{"compound": "otherwise hydrogen-covered silicon (001)-(2×1) surface", "system": "reaction SiHCl3(g) → SiHCl2* + Cl* (dissociative adsorption) at neighbouring atoms of two dimers in one row (bare Si and bare Si), cell cross-section 2.36 nm² parallel to the surface", "method": "r²SCAN+rVV10", "interatomic distance of the newly created Si-Si bond in the reaction product [Å]": 2.34, "formed Cl-Si bond length in the final state (FS) [Å]": 2.09}
{"compound": "Si(001)-(2×1):H with a single Ge atom directly beneath the reaction site", "system": "reaction Si3H8(g) + H* → SiH3* + Si2H6(g) (exchange with a surface group; the molecule's Si atom gives one of its own H atoms to the leaving group, and takes the surface's) at a surface Si atom, cell cross-section 2.36 nm² parallel to the surface", "method": "r²SCAN+rVV10", "interatomic distance of the newly created Si-Si bond in the reaction product [Å]": 2.33, "formed Si-H bond length in the final state (FS) [Å]": 1.49}
{"compound": "4H-SiC(0001) that is otherwise covered with H", "system": "reaction SiH2Cl2(g) → SiHCl2* + H* (dissociative adsorption) at two neighbouring top atoms (bare Si and bare Si), cell cross-section 0.98 nm² parallel to the surface", "method": "r²SCAN+rVV10", "interatomic distance of the newly created Si-Si bond in the reaction product [Å]": 2.46, "formed H-Si bond length in the final state (FS) [Å]": 1.49}